At the r2SCAN+D4+SOC level, In3Al5P6Sb2 [Cm] shows a near-Fermi-level density of states (DOS, window half-width ≈ 0.4 eV) of 0.077 states/eV per atom.
At the SCAN+rVV10 level, a neutral Te_i center in Sc8As3Te3Se [R-3m] (30-atom cell) shows a near-Fermi-level density of states (DOS, window half-width ≈ 0.4 eV) of 0.475 states/eV per atom.